First-principles data

fluorite-type NiSi2, +3.6% shear strain between [001] and [110] | DFT (PBEsol) | lowest optical-branch frequency at the BZ center (negative for an imaginary mode): 295.4 cm⁻¹
hexagonal Ag2O in P-3m1 | DFT (PBE) | (ρλ)_ab: 11.06 10⁻¹⁶ Ω m² | product of resistivity and electron mean free path along the c direction: 11.10 10⁻¹⁶ Ω m²
SnGeSi12 in R3m, -0.75% biaxial strain in the (0001) plane | DFT (PBEsol) | ε⊥ (normal to the (0001) plane): 0.367 %
FePtNi6 in Pmm2, +2% biaxial strain in the (010) plane | DFT (PBEsol) | longest Ni bond length in the first coordination shell: 2.599 angstrom | ε⊥ (normal to the (010) plane): -1.592 %